DFT results

A surface Ru atom (bonded to 9 Ru, and to Ta of the adsorbate; 0.1 Å above the adsorbate-free surface's top heavy atom) beside reacted Ta(NMe2)5 (split into C8H24N4Ta (on Ru) and C2H6N (on Ru)) on bare Ru(0001) slab (coverage 0.99 per nm²) was studied in r²SCAN+rVV10 (remark: other products may be lower), where its d_min(Ru–Ru) equals 2.62 Å, its largest bonded Ru–Ru distance equals 2.77 Å and its Ru–Ta bond length to the adsorbate equals 2.55 Å.